Computed values

r2SCAN-D4//ωB97X-D3(BJ) run on gaseous Rh(MeCp), name: (methylcyclopentadienyl)rhodium (remark: not checked against measurements) finished: ionization energy without geometry relaxation = 6.38 eV, IE_ad = 6.19 eV, EA_vert = 0.76 eV, adiabatic electron affinity = 0.77 eV, vertical detachment energy of the anion = 0.83 eV
PBE0-D3(BJ)//ωB97X-D3(BJ) run on gaseous SiH3Br, name: bromosilane finished: ionization energy without geometry relaxation = 10.69 eV, IE_ad = 10.46 eV
r2SCAN-D4//ωB97X-D3(BJ) run on gaseous HCOF, name: formyl fluoride (remark: this method's mean absolute error is over its lab check's limit) finished: ionization energy without geometry relaxation = 12.41 eV
B2GP-PLYP-D3(BJ)//ωB97X-D3(BJ) run on gaseous AlFBr, name: bromofluoroaluminium (remark: not checked against measurements) finished: ionization energy without geometry relaxation = 8.92 eV, EA_vert = 1.74 eV, adiabatic electron affinity = 2.20 eV, vertical detachment energy of the anion = 2.68 eV
r2SCAN-D4//ωB97X-D3(BJ) run on gaseous GaF3(py), name: trifluoro(pyridine)gallium (remark: not checked against measurements) finished: ionization energy without geometry relaxation = 10.73 eV, adiabatic ionization energy (cation is a weakly bound complex of fragments) = 10.29 eV, EA_vert = 0.84 eV, adiabatic electron affinity = 1.36 eV, vertical detachment energy of the anion = 1.66 eV
PBE0-D3(BJ)//ωB97X-D3(BJ) run on gaseous Ir(NH2)3, name: triamidoiridium (remark: not checked against measurements) finished: ionization energy without geometry relaxation = 7.53 eV, IE_ad = 7.55 eV, adiabatic electron affinity = -0.12 eV, vertical detachment energy of the anion = 1.13 eV
CCSD(T)//ωB97X-D3(BJ) run on gaseous Si(O)HBr, name: bromohydridooxosilicon finished: ionization energy without geometry relaxation = 11.08 eV
PBE0-D3(BJ)//ωB97X-D3(BJ) run on gaseous FeI3, name: iron triiodide (remark: not checked against measurements) finished: ionization energy without geometry relaxation = 8.97 eV, adiabatic ionization potential with rearrangement of the cation = 9.01 eV, adiabatic electron affinity = 4.06 eV
PBE0-D3(BJ)//ωB97X-D3(BJ) run on gaseous CHF2CHF, name: 1,2,2-trifluoroethyl radical (remark: not checked against measurements) finished: ionization energy without geometry relaxation = 10.02 eV, EA_vert = 0.27 eV, adiabatic electron affinity (optimised anion fragmented but still loosely held together) = 1.69 eV, anion VDE (anion is a weakly bound complex of fragments) = 4.30 eV
ωB97M-V//ωB97X-D3(BJ) run on gaseous VI3, name: vanadium triiodide (remark: not checked against measurements; unsure, as CCSD(T) disagrees; spin-contaminated) finished: ionization energy without geometry relaxation = 8.89 eV
ωB97M-V//ωB97X-D3(BJ) run on gaseous RuCl2(CO)2, name: dicarbonyldichlororuthenium (remark: not checked against measurements) finished: ionization energy without geometry relaxation = 9.68 eV, EA_vert = 2.08 eV, adiabatic electron affinity = 3.25 eV, vertical detachment energy of the anion = 4.56 eV
B2GP-PLYP-D3(BJ)//ωB97X-D3(BJ) run on gaseous SnCl4(py), name: tetrachloro(pyridine)tin (remark: not checked against measurements) finished: ionization energy without geometry relaxation = 10.53 eV, EA_vert = 0.56 eV, adiabatic electron affinity = 2.03 eV, vertical detachment energy of the anion = 3.18 eV
r2SCAN-D4//ωB97X-D3(BJ) run on gaseous BBrI2, name: bromodiiodoborane (remark: this method's mean absolute error is over its lab check's limit) finished: ionization energy without geometry relaxation = 9.04 eV
B2GP-PLYP-D3(BJ)//ωB97X-D3(BJ) run on gaseous AlCl(NMe3), name: chloro(trimethylamine)aluminium (remark: not checked against measurements) finished: ionization energy without geometry relaxation = 7.26 eV, IE_ad = 6.76 eV
B2GP-PLYP-D3(BJ)//ωB97X-D3(BJ) run on gaseous Mo(CO)4(PH3), name: tetracarbonyl(phosphine)molybdenum (remark: not checked against measurements) finished: ionization energy without geometry relaxation = 8.07 eV, IE_ad = 7.85 eV, EA_vert = 1.38 eV, adiabatic electron affinity = 1.56 eV, vertical detachment energy of the anion = 1.84 eV
B2GP-PLYP-D3(BJ)//ωB97X-D3(BJ) run on gaseous RhO(OH)2, name: dihydroxooxorhodium (remark: not checked against measurements) finished: ionization energy without geometry relaxation = 10.42 eV, EA_vert = 1.72 eV
PBE0-D3(BJ)//ωB97X-D3(BJ) run on gaseous Cu(NH2)(acac), name: (acetylacetonato)(amido)copper (remark: not checked against measurements) finished: ionization energy without geometry relaxation = 8.04 eV
B2GP-PLYP-D3(BJ)//ωB97X-D3(BJ) run on gaseous FeI(CO)2, name: dicarbonyliodoiron (remark: not checked against measurements) finished: ionization energy without geometry relaxation = 8.21 eV, IE_ad = 7.85 eV, adiabatic electron affinity = 1.99 eV
PBE0-D3(BJ)//ωB97X-D3(BJ) run on gaseous Nb(SH)4, name: tetrakis(sulfanyl)niobium (remark: not checked against measurements) finished: ionization energy without geometry relaxation = 7.79 eV, IE_ad = 7.34 eV, EA_vert = 1.49 eV
B2GP-PLYP-D3(BJ)//ωB97X-D3(BJ) run on gaseous MoCl2I, name: dichloroiodomolybdenum (remark: not checked against measurements; spin-contaminated) finished: ionization energy without geometry relaxation = 8.74 eV
PBE0-D3(BJ)//ωB97X-D3(BJ) run on gaseous InFI2, name: fluorodiiodoindium (remark: not checked against measurements) finished: ionization energy without geometry relaxation = 9.73 eV, IE_ad = 9.62 eV, adiabatic electron affinity = 2.43 eV
r2SCAN-D4//ωB97X-D3(BJ) run on gaseous SnH2(PMe3), name: dihydrido(trimethylphosphine)tin (remark: not checked against measurements) finished: ionization energy without geometry relaxation = 7.29 eV, IE_ad = 6.72 eV, adiabatic electron affinity (optimised anion fragmented but still loosely held together) = 0.31 eV, anion VDE (anion is a weakly bound complex of fragments) = 1.58 eV
B2GP-PLYP-D3(BJ)//ωB97X-D3(BJ) run on gaseous GeH(OMe), name: hydrido(methoxo)germanium (remark: not checked against measurements) finished: ionization energy without geometry relaxation = 9.25 eV, IE_ad = 8.68 eV, EA_vert = 0.35 eV, adiabatic electron affinity = 0.56 eV, vertical detachment energy of the anion = 0.71 eV
ωB97M-V//ωB97X-D3(BJ) run on gaseous Ga(NEtMe)2, name: bis(ethylmethylamido)gallium (remark: not checked against measurements) finished: ionization energy without geometry relaxation = 7.09 eV, IE_ad = 5.80 eV, EA_vert = 1.03 eV, adiabatic electron affinity = 1.71 eV, vertical detachment energy of the anion = 2.05 eV